Calculated properties

| crystal | space group | system | theory | remark | result |
|---|---|---|---|---|---|
| amorphous multicomponent oxide with In, Ga and Zn cations in a mole ratio of 1:1:4 | - | O atom (neighbours Zn at 1.89 Å (which has 3 O), Zn at 1.95 Å (4 O), Zn at 1.99 Å (4 O), Zn at 2.19 Å (4 O); 2.89 Å from the defect) at an O vacancy holding one H (charge 0; as H on metal; the missing O was bonded to 4 Zn; nearest metals Zn at 1.5 Å, Zn at 2.3 Å, Zn at 2.9 Å, Zn at 3.1 Å and Zn at 3.2 Å) | DFT (r2SCAN) | a learned potential made the glass; it may ionize in a larger cell; this form is never the stable one in HSE06 | N_s↑ − N_s↓ in the atom's PAW sphere 0.005 electrons; p-projected spin density integrated over the atomic PAW sphere 0.038 electrons |
| amorphous multicomponent oxide with In, Ga and Zn cations in a mole ratio of 1:3:2 | - | O atom (bonded to 1 In and 2 Zn; 3.33 Å from the defect) at an O vacancy (charge +2; the missing O was bonded to 1 In and 2 Ga; nearest metals Ga at 2.2 Å, In at 2.6 Å, Ga at 3.0 Å, Zn at 3.4 Å and In at 3.5 Å) | LAK on r2SCAN geometries | such values missed their lab check; a learned potential made the glass; includes a lasting rearrangement of the glass | ¹⁷O QCC (C_Q) 5.33 MHz |
| the gas-phase ion-pair formation e⁻ + AlMe2(iBu) → AlMe(iBu)⁺ + CH3⁻ + e⁻ | - | - | B2GP-PLYP-D3(BJ)//ωB97X-D3(BJ) | not checked against measurements | thermodynamic threshold energy at 0 K 9.29 eV |
| isolated Li atom on defective free-standing ML 1H-MoTe2 (one V_Te, upper Te sublayer) | - | adsorbed state reached from the upper face, periodic substrate layer of 62 atoms | r2SCAN+rVV10 | - | HOMO level, with the atom-side vacuum level as zero -4.65 eV; lowest unoccupied level relative to vacuum on the atom side -4.01 eV |
| bare Cu(100) substrate | - | ordered monolayer of the phosphonic acid C6H7O3P (R-PO(OH)2 → RPO3H* + ½ H2, R = phenyl), molecules packed at 5.26 per nm², 2 to a cell | BEEF-vdW on rev-vdW-DF2 geometries | this kind of calculation missed its lab check; such changes were mostly too negative; a proton has passed between the heads, so the equation gives their average form | work function change upon coating -1.50 eV |
| the gas-phase reaction Mn(SiH3)(CO)5 → Mn(CO)5 + SiH3 | - | - | CCSD(T)//PBE0-D3(BJ) | not checked against measurements; a large T1 diagnostic | bond strength as the dissociation enthalpy at T = 298 K 270.3 kJ/mol |
| alpha-quartz SiO2 | P3_221 | defect pair of a fluorine interstitial and a hydrogen interstitial, net magnetization 1 μB (q = +1), 0 μB (q = 0), metastable geometry for q = +1 | hybrid DFT (HSE06) | one charge would lose its carrier to a band; from an extrapolated curve; such values missed their lab check | structural relaxation energy of the q = +1 state from the atomic positions of the q = 0 state 1.00 eV; Huang–Rhys factor for lattice relaxation after the charge-state change 0 → +1, evaluated in charge state +1 31 |
| reaction TiCpCl3* → Ti(cyclo[CCHCHCHCH])Cl3* + H* on Si-terminated C54-TiSi2(111) | - | - | RPBE//rev-vdW-DF2 | - | energy of the activated complex relative to the reactant in the gas phase 1.73 eV |
| Al6Re | Cmcm | antisite disorder, long-range order parameter S = 0.00, with 1 fully ordered and 0 fully disordered | DFT (PBEsol) | the perfect host distorts too; the lattice partly rebuilt itself on relaxing; a cell changed shape, which a film might not allow; not fully relaxed | typical Re–Re nearest-neighbor distance 3.13 Å; typical interatomic distance from rhenium to the closest aluminum atom 2.53 Å; typical Al–Al nearest-neighbor distance 2.64 Å |
| an isolated pair of neutral Cr and Fe atoms | - | lowest electronic state found, head-on collision, by centre-of-mass energy | scalar-relativistic MP2 | not checked against measurements | apsis of the collision at 1 eV 1.950 Å; apsis of the collision at 100 eV 0.878 Å; apsis of the collision at 300 eV 0.691 Å; apsis of the collision at 1000 eV 0.510 Å; apsis of the collision at 3000 eV 0.350 Å |
| c-In2O3 | - | copper substituting for indium, charge 0, spin 1, on the In site with 6 O at a mean 2.18 Å, about S6 symmetry, nucleus: In with 6 O at 2.13 to 2.24 Å, 3.81 Å from the atom with the most spin, mean of 6 alike | hybrid DFT (HSE06) | the isotropic part lacks core polarization | indium-115 isotropic HFC constant -14.4 MHz; axial hyperfine parameter b for indium-115 (with A∥ = a + 2b) 1.23 MHz |
| O-covered Ir(111) (0.25 ML, fcc sites, 2×2) | - | F atom (bonded to W; one of 4 alike) of intact adsorbed WF6, adsorbed at a surface density of 0.98 × 10¹⁴ per cm² | RPBE ΔSCF on r2SCAN+rVV10 geometries | not checked against measurements; partly dissociated, with a bond stretched by over 18%; a bond of the surface opens | F 1s binding energy shift relative to F bonded to W in gas-phase WF6 (work function of the adsorbate-free surface added) -4.21 eV |
| wurtzite AlN doped with 16.7% B on the cation sites | - | fully relaxed, single Al40B8N48 SQS | hybrid DFT (HSE06) | the same calculation in r2SCAN+rVV10 missed its lab check | ordinary component of the high-frequency dielectric tensor, E ⊥ c 4.26; high-frequency dielectric constant parallel to the c axis 4.43 |
| diamond (C) | - | substitutional titanium atom, -1 charge state, electron spin 1/2, approximately tetragonal (D_2d) center | PBEsol on HSE06 geometries | - | N↑ − N↓ summed over all C atoms 0.41 electrons; N↑ − N↓ summed over all Ti atoms 0.59 electrons |
| cleavage of the Si-N bond in Si(NH2)F2-NHSiH3 (a Si3N4 model cluster) by aqueous F⁻ | - | associative pathway, 3 additional explicit waters, etchant concentration 1 mol/L | PBE0-D3(BJ)/SMD//B3LYP-D4 | this method missed its lab check | Gibbs free energy of association of the separated reactants into the reactant complex at 25 °C 25.9 kJ/mol; free energy of the Si–O bond-forming transition state TS1 relative to the isolated reactants at 25 °C 55.0 kJ/mol; Gibbs energy change from the separated reactants to the first intermediate (adduct) at 25 °C 28.7 kJ/mol; Gibbs free energy of TS2 (2 H transfers) relative to the separated reactants at 25 °C 45.8 kJ/mol; Gibbs free energy of the second intermediate (adduct) relative to the separated reactants at 25 °C 19.2 kJ/mol; Gibbs free energy of TS3 (2 H transfers) relative to the separated reactants at 25 °C 15.2 kJ/mol |
| amorphous InGa3Zn2O8 with an amorphous HfO2 overlayer | - | O atom (bonded to 2 Ga at 1.79 to 2.01 Å and 1 In at 2.14 Å; 3.7 Å from the defect's centre; 2.4 Å into the amorphous InGa3Zn2O8 from the interface) at an O vacancy (charge 0; 4.1 Å into the amorphous InGa3Zn2O8 from the interface) in a stack | hybrid DFT (HSE06) | one small model of the interface; includes a wider rearrangement of the stack | ground-state intrinsic atomic orbital charge q_IAO of O -0.81 e |